Calculated properties

## tetragonal O<sub>4</sub>Pb<sub>3</sub>, Cd at the Pb position (6-fold site), substitution level 1/12
WC results
remark: doubtful
total spin magnetic moment of the cell: 0.452 μB
maximum local spin moment: 0.044 μB

## In5AlP2As4 (P3m1), Ti substituting for In (site 2 of 5), 20% Ti
r2SCAN+SOC results
total spin magnetic moment of the cell: 0.992 μB
maximum local spin moment: 0.872 μB
magnitude of the largest atomic orbital magnetic moment: 0.019 μB

## monoclinic Cu2SiS3 (Cc), V substituting for Si, 25% V
DFT-r2SCAN results
total spin magnetic moment of the cell: 1 μB
maximum local spin moment: 1.312 μB

## kesterite-type Cu<sub>2</sub>S<sub>4</sub>SnZn, Rh at the Sn position, substitution level 1/4
TM results
remark: doubtful
total spin magnetic moment of the cell: 1 μB
maximum local spin moment: 0.549 μB